initially bare monoclinic HfO2(-111), then modified (O replaced by 2 Cl: 0.8 per nm²), recoil ejection of HfCl2 from the surface, kick along the outward normal to the group HfCl2 as a whole with ligands that it shared with its neighbours, which has 5 Hf-O and 3 Cl-Hf bonds to the surface and whose Hf lies 1.77 Å below the highest atom, 1.31 nm² cell at 0 K, one trajectory after a recoil of 17.1 eV, the departing fragment being the kicked atoms with any ligands that hung on them, less any that have broken away by r²SCAN molecular dynamics (remark: may be off, as the trajectory didn't conserve energy well) -> greatest force pulling the departing fragment back 7.08 eV/Å, rise of the departing fragment at the greatest force 0.80 Å